Computed values

r²SCAN+rVV10 on r²SCAN geometries predicts that (111) cleavage with S replacing Al atoms at the fracture plane in Al [Fm-3m, cubic] (S coverage 3.63 atoms nm⁻² or 1 per 4 primitive 1×1 cells, no net cell charge, cleavage through a 2.30 Å interlayer gap) (remark: not checked against measurements) has a change in work of separation per S solute atom vs. the undoped crystal, without surface relaxation of -1.07 eV, an ideal cleavage strength (rigid separation, estimated at the opening where the r2SCAN stress peaks) of 9.01 GPa and a relative change in peak traction compared with the pure crystal, estimated at the r2SCAN peak opening of -35.7 %.